an O vacancy with added 2 F near the interface of Si4O5N2 on Si(001), 4.7 Å into the amorphous Si4O5N2 from interface 1 by r2SCAN (remark: one site in one model; its depth differs with its charge; not checked against measurements) → binding energy of 2 F relative to free atoms (positive = bound), in charge state 0 before and after 12.87 eV, energy to remove 2 F atoms to the free-atom limit, Fermi level at the Si midgap 12.87 eV, energy released on binding 2 free F atoms, E_F = E_CBM of Si 12.87 eV
vacant O site with 2 additional F near the a-HfO₂/a-SiO₂ interface (model #2), at a depth of 1.0 Å in amorphous HfO₂ from interface 1 by HISS (remark: one site in one model; a lower structure may be missing; not checked against measurements) → E_bind(2 F) referenced to free atoms, positive for binding, at E_F = E_V of a-HfO₂ 3.75 eV, binding energy of 2 F relative to free atoms (positive = bound), with the Fermi level at midgap of amorphous HfO₂ 10.11 eV
2 F added to a regular As-As bond near the interface of Al₂O₃ on the As-terminated (001) face of In₀.₅Ga₀.₅As, 1.2 Å into In₀.₅Ga₀.₅As from its As-terminated (001) underside, which forms interface 2 with Al₂O₃ by r2SCAN (remark: one site in one model; a lower state of another sort isn't counted; includes a wider rearrangement of the stack; not checked against measurements) → binding energy of 2 F relative to free atoms (positive = bound), in charge state 0 before and after 9.26 eV
O vacancy with added 2 F near the interface of SiO2 on Si0.75Ge0.25(001) strained to Si, at a depth of 0.4 Å in amorphous SiO₂ from interface 1 by r2SCAN (remark: one site in one model; not checked against measurements) → binding energy of 2 F relative to free atoms (positive = bound), in charge state +2 before and after 11.77 eV, binding energy of 2 F relative to free atoms (positive = bound), in charge state 0 before and after 10.39 eV, dissociation energy into 2 free F atoms, Fermi level at the VBM of Si₀.₇₅Ge₀.₂₅ 10.39 eV, binding energy of 2 F atoms with respect to free atoms, positive for bound, Fermi level at the middle of the Si₀.₇₅Ge₀.₂₅ band gap 10.39 eV, binding energy w.r.t. 2 gas-phase F atoms (positive when bound), Fermi level at the conduction band edge of Si₀.₇₅Ge₀.₂₅ 10.39 eV
an N vacancy with added 2 F near the interface of HfO2 on GaN(0001), 1.5 Å into the GaN from interface 1, the Ga face, (0001), of GaN against HfO2 by r2SCAN (remark: one site in one model; not checked against measurements) → binding energy of 2 F relative to free atoms (positive = bound), in charge state 0 before and after 9.72 eV, binding energy of 2 F relative to free atoms (positive = bound), in charge state -1 before and after 9.53 eV